Computed values

crystal  case  functional  remark  energy of the transition state relative to the neutral dangling bond alone, H2 in the gas and a hole at the valence edge of Si [eV]  energy of the final state relative to the neutral dangling bond alone, H2 in the gas and a hole at the valence edge of Si [eV]
Si-centred dangling bond with O₂Si back-bonds near the interface of SiO2 grown on Si(111)  1.4 Å into the amorphous SiO2 from interface 1, total charge +1, reaction: Si-H + H in a bond of the channel → bare Si + H2  r²SCAN  one path at one site in one model; the same calculation in HSE06 missed its lab check  0.55  -0.44